At the r2SCAN+rVV10 level, a cubic tantalum(100)/cubic barium telluride (100) junction shows a shortest interfacial contact distance of 2.93 Å and an interface dipole Δ of 1.29 eV. At the r2SCAN+rVV10 level, R-3m RbLaO2(10-14) on I-4 Cu2ZnSnS4(001) shows an interface separation energy of 1.17 J/m² and a shortest interfacial contact distance of 1.95 Å. According to r2SCAN+rVV10 with HSE06 band edges, the cubic rubidium chloride (100)/cubic germanium(100) interface has a valence band offset ΔE_v (positive if lower in Ge) of -3.77 eV and a conduction band offset ΔE_c (positive if lower in Ge) of 1.85 eV. At the r2SCAN+rVV10 level, the molybdenum(110)/magnesium oxide (110) interface (remark: this method failed a lab check: a work of adhesion's change between two substrates) shows a work of interfacial separation per unit area of 2.07 J/m², an effective work of adhesion min(W_sep, 2γ_metal) of 2.07 J/m² and a contact angle (CA) of 113 deg. According to r2SCAN+rVV10, a tetragonal BaZrN2(001)/trigonal selenium(10-10) junction has an interface separation energy of 0.980 J/m², a shortest interfacial contact distance of 1.87 Å and an interface dipole Δ of -2.86 eV. According to r2SCAN+rVV10, P-31m InSiTe3(0001) on R-3m RbLuS2(0001) has an interface separation energy of 0.306 J/m², a shortest interfacial contact distance of 3.80 Å and an interface dipole Δ of 2.89 eV. At the r2SCAN+rVV10 level, an indium monoselenide (0001) (P6_3/mmc)/rhombohedral NaInSe2(01-12) junction shows an interface separation energy of 0.191 J/m², a shortest interfacial contact distance of 3.54 Å and an interface dipole Δ of -0.0171 eV. According to r2SCAN+rVV10, a hexagonal LaZn5(0001)/cubic lead(111) junction has an interface separation energy of 1.64 J/m², a shortest interfacial contact distance of 2.80 Å and a ΔΦ (LaZn5 relative to Pb) of 1.12 eV. According to r2SCAN+rVV10 with HSE06 band edges, Fm-3m Ir2P(100) on I4/mmm Ba3In2O6(001) (remark: this method failed a lab check: a barrier's change between two metals on one substrate) has an n-type barrier height of 0.129 eV and a p-type barrier height of 1.99 eV. At the r2SCAN+rVV10 with HSE06 band edges level, the cubic lanthanum aluminate (110)/tetragonal copper gallium diselenide (110) interface shows a valence band offset ΔE_v (positive if lower in CuGaSe2) of -3.26 eV and a conduction band offset ΔE_c (positive if lower in CuGaSe2) of 0.249 eV. At the r2SCAN+rVV10 with HSE06 band edges level, Pm-3m SrTiO3(100) on F-43m ScPtSb(100), fit 2 shows a valence band offset ΔE_v (positive if lower in ScPtSb) of -3.56 eV and a conduction band offset ΔE_c (positive if lower in ScPtSb) of -1.00 eV. At the r2SCAN+rVV10 with HSE06 band edges level, the monoclinic bismuth tetratitanate (100)/cubic sodium hydride (100) interface shows a valence band offset ΔE_v (positive if lower in NaH) of -1.55 eV and a conduction band offset ΔE_c (positive if lower in NaH) of -2.89 eV.